Computed values

rev-vdW-DF2 run on H/Si(110) (H-capped everywhere but the reacting site), band of the rock of GeH3 bonded to Si (mixed with the motion of the slab's own bonds; 2 modes per cell) at the reacting site after the step GeH4(g) → GeH3* + H* (at two bonded surface atoms (bare Si and bare Si)), 1.3 nm² cell (remark: the product may have lower forms) finished: mean harmonic wavenumber weighted by IR intensity = 469 1/cm